First-principles data

r2SCAN+rVV10 run on C16H16N2O4S (P2_1) finished: splitting of the top two valence bands = 0.00 eV
r2SCAN+U run on Na3WF7 (Cm) finished: mean Bader basin volume V_Bader of Na = 8.4 Å3, mean Bader basin volume V_Bader of W = 11.4 Å3, mean Bader basin volume V_Bader of F = 15.2 Å3
r2SCAN+U run on Li2BaMnV2O8 (P-3) finished: Θ_CW = -2.5 K
r2SCAN+rVV10 run on PbRb3Ge2Cl9 (P-3m1) finished: density-of-states mass of conduction electrons = 0.71 m₀, effective conduction band density of states (300 K) = 1.5e+19 cm⁻³, energy of the next conduction band above the lowest one = 0.00 eV, effective mass (holes) = 0.13 m₀, effective hole mass for density of states calculations = 0.12 m₀, effective density of states in the valence band at 300 K = 1e+18 cm⁻³
r2SCAN+U run on PaMn2Rb3O8 (C2) finished: conduction-band effective mass = 12.00 m₀
r2SCAN+U shifted to the HSE06 gap run on Na2UO3 (C2/m) finished: zero-frequency electronic refractive index = 1.87, electronic dielectric constant = 3.51, RI at 589 nm = 1.94, long-wavelength Δn = 0.142, birefringence at 589 nm = 0.204, absorption threshold for vertical transitions at α = 1 μm⁻¹ = 2.66 eV
r2SCAN meta-GGA run on NpNa2CsF6 (R3) finished: magnetic moment at the Np site = 3.39 μB
r2SCAN meta-GGA run on NiPt2Cu5 (Pbam) finished: calculated fundamental gap including spin–orbit effects = 0.00 eV
HSE06 hybrid DFT run on MoUBa2O6 (Fm-3m) finished: calculated smallest direct band-gap energy E_g,dir = 2.43 eV
r2SCAN meta-GGA run on AlZn3La (I4mm) finished: bulk modulus K = 76 GPa
r2SCAN meta-GGA run on Zn4RuLa (Cmmm) finished: wavelength of the dip in R(λ) = 690 nm, minimum reflectance of the dip = 44 %
r2SCAN meta-GGA run on TlCoTiS3 (P21/m) finished: magnetic moment per atom = 0.0 μB/atom
HSE06 hybrid DFT run on UMnRa2O6 (Fm-3m) finished: magnitude of the largest Mn magnetic moment within atomic spheres = 4.25 μB, magnitude of the largest U magnetic moment within atomic spheres = 0.15 μB
r2SCAN meta-GGA run on Pr3ReO7 (Cmcm) finished: effective electron mass in the b direction = 1.5 m₀, effective electron mass in the a direction = 22 m₀
r2SCAN meta-GGA run on Ta8Sr20O39 (P1) finished: Fermi-level density of states g(E_F) in the presence of SOC = 0.06 per eV per atom
r2SCAN meta-GGA run on Ga5CuMg (P4/mmm) finished: mean Bader basin volume V_Bader of Mg = 6.0 Å3, mean Bader basin volume V_Bader of Cu = 14.4 Å3, mean Bader basin volume V_Bader of Ga = 19.8 Å3
r2SCAN+U run on FeCoLaSrO6 (Cm) finished: calculated smallest direct band-gap energy E_g,dir = 0.91 eV
r2SCAN meta-GGA run on AgPd2Mn (P4/mmm) finished: Mn 3d partial density of states at the Fermi level per eV per Mn atom = 0.16, Pd 4d partial density of states at the Fermi level per eV per Pd atom = 0.14, Ag 4d partial density of states at the Fermi level per eV per Ag atom = 0.038
r2SCAN meta-GGA run on Pd3RhFe2 (Cmmm) finished: mean Bader charge on iron atoms = 0.75 e, mean Bader charge on rhodium atoms = -0.30 e, mean Bader charge on palladium atoms = -0.40 e
r2SCAN meta-GGA run on InIrTi2 (P4/mmm) finished: number of electrons in occupied 5p states per In atom = 2.5, centroid of the occupied In 5p PDOS (E_F = 0) = -3.15 eV
r2SCAN meta-GGA run on Lu2Ir2O7 (Fd-3m) finished: plasma energy ħω_p = 1.59 eV, rms Fermi velocity ⟨v_F²⟩^(1/2) = 2.15 ×10⁵ m/s, product of resistivity and mean free path = 43.2 ×10⁻¹⁶ Ω m², spin polarization P of the electric current = -100 %
r2SCAN meta-GGA run on RhMoV6 (Cmmm) finished: elastic shear modulus = 69.2 GPa, tensile modulus = 188 GPa, Poisson ratio (ν) = 0.36, ρ_calc = 7.77 g/cm³, bulk modulus (K) = 223 GPa, A_U = 1.1
r2SCAN meta-GGA run on In4Au (Ccce) finished: elastic modulus c44 = 11.9 GPa, elastic modulus c55 = 10.3 GPa, elastic modulus c66 = 11.6 GPa
r2SCAN+U run on LiSrLa7Co2O16 (P1) finished: magnetic moment per atom = 0.0 μB/atom
r2SCAN meta-GGA run on WCuAl2 (Cmmm) finished: volume = 14 Å3/atom
r2SCAN+rVV10 run on Sb2As (C2/m) finished: bulk modulus K = 44 GPa
r2SCAN + spin-orbit coupling run on IrNi3 (Pm-3m) finished: orbital moment μ_L of Ni for spins parallel to the a axis = 0.051 μB, orbital moment μ_L of Ir for spins parallel to the a axis = 0.134 μB
r2SCAN meta-GGA run on Pt7CaSr2Si2 (R-3m) finished: Sr 4d partial density of states at the Fermi level per eV per Sr atom = 0.28, Ca 3d partial density of states at the Fermi level per eV per Ca atom = 0.18, Pt 5d partial density of states at the Fermi level per eV per Pt atom = 0.21, Si 3p partial density of states at the Fermi level per eV per Si atom = 0.30
r2SCAN+rVV10 run on C13H10AgF3N4O3S (P-1) finished: energy above the ground-state hull = 340 meV atom⁻¹, cohesive energy (E_coh) = 4.88 eV/atom, ρ_calc = 2.07 g/cm³
r2SCAN meta-GGA run on Sn3Mg5Sr (Cmcm) finished: calculated fundamental gap including spin–orbit effects = 0.00 eV
r2SCAN meta-GGA run on BaIrSi3 (I4mm) finished: formation energy = -0.6 eV/atom
r2SCAN meta-GGA run on AgY2C (R-3m) finished: d ln M/d ln V = 0.98, bulk modulus (K) = 73.4 GPa